hydroxylated monoclinic HfO2(001) surface (7.6 bridging OH/nm²), surface O atom (bonded to H and 2 Hf; donating an H bond to O; 0.3 Å below the adsorbate-free surface's top heavy atom) beside reacted HBr (split into Br (on Hf) and H (on O)), coverage 0.95 per nm²; PBEsol ΔSCF on r2SCAN+rVV10 geometries (remark: its lab check passed, but had no case like this; other products may be lower); O 1s BE (vs. E_vac of the adsorbate-free surface, one-point calibration to experiment): 536.25 eV; O 1s core-level shift with respect to the substrate line: 0.84 eV